formula  case  method  remark  Fermi contact coupling of 1H at the atom carrying the most spin, charge state 0 [MHz]
interstitial hydrogen near the interface of amorphous Al$_{2}$O$_{3}$ on (-201) β-Ga$_{2}$O$_{3}$  d = 4.7 Å from interface 1 into a-Al$_{2}$O$_{3}$, bonding: 1 O (q = +1), 2 Al (q = -1)  HSE06  one site in one model; this method missed its lab check  1305.4
H_i near the SiO$_{2}$/Si-strained Si$_{0.5}$Ge$_{0.5}$(001) interface  d = 5.4 Å from interface 1 into a-SiO$_{2}$, bonding: 1 O (q = +1), 1 Si (q = -1)  HSE06  one site in one model; this method missed its lab check  1455.5
interstitial H near the interface of SiO2 on the polar faces of GaN  4.8 Å into the GaN from interface 2, the N face, (000-1), of GaN against SiO2, bonded to 1 N at charge +1, bonded to 3 Ga at charge -1  HSE06  one site in one model; this method missed its lab check  1181.5